Task: estimate the HSE06 hybrid DFT result for the In_As point defect near the HfO$_{2}$/In-terminated InAs(001) heterointerface (8.2 Å into the InAs from interface 1, the upper cation-terminated (001) face of InAs against HfO2, at a site bonded to 4 In) (remark: one site in one model; shallow levels aren't counted).
Answer: stable charge with the Fermi level at the VBM of InAs 2 e and stable charge with the Fermi level at the CBM of InAs 0.00 e